We ran r2SCAN-L on Fe4MnSi7 (space group I4/mmm) (middle pair) and found that its DOS near E_F (about ±0.4 eV) is 0.375 states/eV per atom, its spin polarization near E_F is 25.96 %, its total magnetic moment per cell is 8.137 μB and its maximum spin magnetic moment on a single atom is 3.356 μB.
We ran PBEsol on Ag_Sr in SrWO4 (space group C2/c) (1 in 4) and found that its total magnetic moment per cell is 1 μB and its maximum spin magnetic moment on a single atom is 0.391 μB.
When a (100)-oriented surface of Ba2TbNbO6 (space group I4/m) (11.9 Å film) is calculated with PBEsol, the electron affinity (EA) is 2.83 eV.
When neutral V_Sc (next to 2 In and 10 Sc) in Sc7In (space group Fm-3m) (32-atom cell, Sc-rich) is calculated with HSE06 (remark: doubtful: it includes the strain energy of another functional's geometry), the E_f is 1.78 eV.
When ordered HfS0.25Se1.75 (space group P3m1) is calculated with r2SCAN+D3(BJ), the unit cell dimension a is 3.730 Å and the unit cell dimension c is 24.62 Å.
We ran LDA on Sn_Mo in monoclinic ZnMoO4 (1 in 4) and found that its total magnetic moment per cell is 1.999 μB and its maximum spin magnetic moment on a single atom is 0.489 μB.
We ran r2SCAN+D3(BJ) on MgZnSi2O6 (space group C2/c) and found that its cell volume per atom is 10.7 Å3/atom.
We ran r2SCAN on Ta5Pd (space group Cmmm) and found that its cell volume per atom is 17.5 Å3/atom.